Calculated properties

According to LAK on r²SCAN geometries, an O atom (bonded to 2 In and 1 Ga; 2.85 Å from the defect) at an O vacancy holding one H (charge +1; as H on metal; the missing O was bonded to 2 In and 1 Ga; nearest metals Ga at 1.8 Å, In at 2.3 Å, In at 2.4 Å, Ga at 3.3 Å and In at 3.4 Å) in low-density a-InGaZnO4 (ρ = 5.24 g/cm³) (remark: such values missed their lab check; a learned potential made the glass) has a ¹⁷O quadrupolar coupling constant C_Q of 4.54 MHz.